Simulation summary

## (101) Ba3 Ni2 O6 surface (I4/mmm), 11.4 Å thin film
HSE06 results
magnetic moment: 0.30 μB per atom

## Mo5 W4 Zr1 (P4/mmm)
rev-vdW-DF2 results
density of states within about 0.2 eV of the Fermi level: 0.592 states/eV per atom

## Fe1 K2 O4 Tl1 (I-4)
r2SCAN results
remark: not the ground state
volume: 17.2 Å³ per atom

## alpha-Cu3V2O8 (P-1), (001) surface, 6.1 Å film
r2SCAN results
electron affinity: 6.31 eV

## Ba3 Cl1 In1 Se4 (I4/mcm), neutral indium interstitial, 36 atoms per supercell, pure elements as reference
PBEsol results
formation energy: 2.65 eV

## Ni1 Si3 Y2 (P6/mmm), neutral yttrium vacancy (next to 12 Si), 24-site supercell
PBEsol results
density of states within about 0.4 eV of the Fermi level: 0.411 states/eV per atom

## Ag2 Al1 F6 Na1 (R-3)
r2SCAN results
theoretical widest gap near the Fermi level: 2.909 eV
theoretical gap between filled and empty levels: 2.909 eV

## Y2Pt3CuGe4 (P-4m2), neutral Ge vacancy (site 1 of 3), 30-atom cell, from the pure elements
LDA results
remark: doubtful: it includes the strain energy of another functional's geometry
formation energy: 1.55 eV

## (010) N4 Ru1 Ti1 Zr2 surface (P2₁/m), 8.0 Å thin film
r2SCAN results
mean distance to the nearest neighbour: 2.057 Å
distance between the film's outermost nuclei: 6.700 Å
shortest distance between two atoms: 1.892 Å

## C2 Sb1 Sc4 Te1 (P-6m2)
r2SCAN+SOC results
theoretical band gap: 0.00 eV

## Pt1 S1 Se1 (C2/m), nanosheet, layer count 4
HSE06+D3 results
theoretical smallest direct gap: 1.390 eV

## Br3 Rb2 Tl1 (Immm)
MACE-MPA-0 (machine-learned potential) results
formation energy: -1.60 eV per atom

## (010) Al1 Au1 Ca1 Sr1 surface (Amm2), 4.4 Å thin film
r2SCAN+SOC results
work function: 2.31 eV

## Au1 La5 (P4/mmm)
optPBE-vdW results
remark: doubtful: it includes the strain energy of another functional's geometry
formation energy: -0.28 eV per atom

## Bi3 P1 Rh4 S4 (R3)
PBE0 results
theoretical band gap: 1.69 eV

## Cu2ZnGeSe3Te (Amm2)
r2SCAN results
density: 5.650 g/cm³
mean distance to the nearest neighbour: 2.436 Å
lattice constant a: 8.105 Å
lattice constant b: 8.021 Å
lattice constant c: 11.39 Å
mean distance from Zn to its 4 nearest neighbours: 2.530 Å

## CoCuO3 (R-3), neutral Co vacancy, 40-atom cell
HSE12s results
net spin moment of the cell: 19 μB
largest spin moment on one atom: 1.157 μB

## C1 N2 Ti3 (P4/nmm)
HSE06 results
density of states within about 0.4 eV of the Fermi level: 0.261 states/eV per atom

## La6AsP2Se3 (C2/m), neutral As interstitial, 36-atom cell
r2SCAN results
largest shift of a host atom: 2.267 Å

## Ag1 Ge1 P3 Si1 (Cm), substitutional iron impurity at the germanium site, x_Fe = 25%
MS0 results
density of states within about 0.4 eV of the Fermi level: 0.153 states/eV per atom
spin polarisation near the Fermi level: 28.76 %

## Ag1 Al5 Cu2 Ni1 Ru1 (Cm)
PET-OMat-S (machine-learned potential) results
volume: 14.7 Å³ per atom

## (11-20) As1 Ga4 In1 Sb4 surface (R3m), 8.6 Å thin film
HSE06 results
remark: doubtful: it includes the strain energy of another functional's geometry
surface energy: 0.44 J/m²

## Bi4 Ca1 Cs4 Mg2 Sr1 (I-42m)
PET-MAD-S 1.6 (machine-learned potential) results
bulk modulus: 16 GPa

## Cd2 S3 Se2 Zn3 (R3m)
PBEsol results
formation energy: -0.66 eV per atom